First-principles data

r2SCAN+rVV10 predicts that an N atom (bonded to H and 2 Si, and to Si of the surface) of intact adsorbed SiMe3(NHSiMe3) on β-Si3N4 (0001) surface without adsorbates (coverage = 0.67/nm2) (remark: the surface is metastable, as it has a lower form; at best metastable, as a reacted form is lower) has a N–H bond length of 1.03 Å, a length of the shortest nitrogen–silicon bond of 1.88 Å, a max. N-Si bond distance of 1.89 Å, a d(N–Si_surf) of 1.89 Å and a vertical distance above the highest heavy atom of the adsorbate-free surface of 1.6 Å. r2SCAN+rVV10 gives a surface N atom (bonded to H and 3 Ti, and to Ti of the adsorbate; 0.1 Å above the adsorbate-free surface's top heavy atom; one of 2 alike) beside the adsorbed product of the step N-TiCl3* + H → N-TiCl2* + HCl (earlier: TiCl4 binds at N-H and loses Cl as HCl) on (111)-oriented TiN with one NH on every N site of the next growth layer (coverage = 1.08/nm2) (remark: an idealized termination; the product may have lower forms) a N–H bond length of 1.02 Å, a length of the shortest nitrogen–titanium bond of 2.08 Å, a max. N-Ti bond distance of 2.18 Å and a N–Ti bond length to the adsorbate of 2.10 Å. r2SCAN+rVV10 predicts that a surface N atom (bonded to H and 3 Ga; level with the adsorbate-free surface's top heavy atom) beside reacted H2O (split into OH (on Ga) and H (on N)) on clean GaN(10-10) surface (coverage = 1.01/nm2) (remark: other products may be lower) has a N–H bond length of 1.02 Å, a length of the shortest nitrogen–gallium bond of 1.94 Å and a max. N-Ga bond distance of 1.95 Å. r2SCAN+rVV10 gives an N atom (in H3N2; bonded to H and N, and to Sn of the surface; accepting 2 H bonds from O) of the adsorbed product of the step OH* + N2H4 → NHNH2* + H2O on hydroxylated rutile SnO2(110) with terminal OH groups at 4.7 per nm² and bridging OH groups at 4.7 per nm² (coverage = 0.78/nm2) (remark: the product may have lower forms) a N–H bond length of 1.02 Å, a N–N bond length of 1.45 Å, a d(N–Sn_surf) of 2.11 Å, a shortest accepted hydrogen-bond distance r(H···A) with O as donor of 2.07 Å and a vertical distance above the highest heavy atom of the adsorbate-free surface of 0.2 Å. r2SCAN+rVV10 predicts that a surface N atom (bonded to H and 3 Al; level with the adsorbate-free surface's top heavy atom) beside reacted AsH3 (split into AsH2 (on Al) and H (on N)) on clean AlN(10-10) surface (coverage = 1.08/nm2) (remark: other products may be lower) has a N–H bond length of 1.02 Å, a length of the shortest nitrogen–aluminum bond of 1.85 Å and a max. N-Al bond distance of 1.95 Å.